DFT results

NaZnSeH (space group R-3m), neutral Se vacancy, 32-atom cell, from the pure elements
functional: r2SCAN
formation enthalpy: 4.00 eV

HfMoGe (space group Pnma), (001) surface, 16.5 Å film
functional: r²SCAN+D3(BJ)
surface energy per unit area: 2.67 J m-2